LaCrCl2F4 (I4/mmm, #139), collinear AFM, moments changing sign from one (001) plane to the next by r2SCAN+rVV10 => volume per atom 22.7 Å3/atom
C5H5I3Zr (P21/m, #11), at 1.5 GPa by PET-MAD-S 1.6+D3(BJ) (machine-learned potential) => volume per atom 16.9 Å3/atom
alpha-B (R-3m), -0.8% uniaxial strain along [11-20] by TASK => calculated bandgap energy 1.40 eV [expt.: unstrained B (phase not stated): band gap = 1.55 eV (298 K)]
InAl2P3 (C2/m), at 0.5 GPa by SCAN (remark: doubtful) => conduction-band effective mass 0.25 mₑ
WCo2Ni (P4/mmm, #123) by r2SCAN+rVV10 (remark: doubtful: it includes the strain energy of another functional's geometry) => formation enthalpy 0.12 eV atom⁻¹
TlNa2Bi (Pmmn, #59) by HSE06 hybrid DFT (remark: doubtful: it includes the strain energy of another functional's geometry) => formation enthalpy -0.33 eV atom⁻¹
pyrite PdSe2 by r2SCAN meta-GGA => compression modulus 92 GPa
SnGe4SiN8 (I-4, #82) by PET-OMat-S (machine-learned potential) => lowest optical phonon frequency at Γ (imaginary shown as negative) 113.7 1/cm
HfZr3Mo2Si4 (Amm2) by PBEsol+DMFT => highest long-lived on-site d-electron moment in the paramagnetic (PM) phase 0.094 Bohr magnetons, largest instantaneous d-shell magnetic moment 1.740 Bohr magnetons, mass enhancement factor 1.061
Pb2CdSnTe4 (P4/mmm, #123), P4mm chemical order, 57% hetero-pairs by PET-MAD-S 1.6 (machine-learned potential) => energy measured from that of the P4mm ordering with an unlike-pair fraction of 29% 5.484 meV atom⁻¹
C2H8MnN2O4Te2 (P21/c, #14), at 8 GPa by HSE06 hybrid DFT => magnetic moment per atom 0.26 μB/atom
CdAl2O4 (P21/m, #11), -2% (001) biaxial strain by SCAN => calculated Eg^dir 2.927 eV